Simulation summary

| Compound | System | Functional | N-N bond length (min) [angstrom] | Longest N–N bond length [angstrom] |
|---|---|---|---|---|
| gaseous benzotriazole | N atom (bonded to 2 N), isolated molecular species | r2SCAN+rVV10 | 1.29 | 1.36 |